{"compound": "diamond cubic elemental silicon", "system": "substitutional silver dopant next to a hydrogen interstitial, charge +1, spin 1/2, about C1 symmetry, nucleus: Si with 4 Si at 2.35 to 2.36 Å, 3.74 Å from the atom with the most spin", "method": "HSE06 hybrid DFT", "remark": "the isotropic part lacks core polarization", "isotropic hyperfine interaction with the ²⁹Si nucleus [MHz]": -16.3, "silicon-29 dipolar hyperfine coupling constant (A∥ − A_iso)/2 [MHz]": -4.42}